Simulation summary

tetragonal TiAgCu (I4mm), fixed ZrAgCu cell / WC / net magnetization 0.17 μB per atom